Simulation summary

RPBE gives the (0001) surface of Ta2CAs (space group P63/mmc) an adsorption energy of CO by RPBE of -1.10 eV.
r²SCAN+rVV10 gives TiSb2 (space group I4/mcm) a formation energy of -0.45 eV/atom.
DFT (PBEsol) predicts that rhombohedral MoCr7 (space group R-3m) has a density of 8.14 g/cm³, an energy above competing phases of 52 meV/atom and a states at Fermi level of 0.72 per eV per atom.
r²SCAN+rVV10 predicts that SrMg2N2 (space group P-3m1) has a formation energy of -0.94 eV/atom.
r²SCAN+rVV10 gives cubic Cs2AgSbCl6 a bulk modulus of 32 GPa.
DFT (r2SCAN) predicts that the (201) surface of PrPdSn (space group Pnma) has a surface energy of 1.07 J/m2.
DFT (r2SCAN) predicts that Zr3Fe2Si3 (space group Cmcm) has a volume of 16.0 Å³/atom.
DFT (r2SCAN) predicts that cubic YMg16Al12 (space group I-43m) has a volume of 19.7 Å³/atom.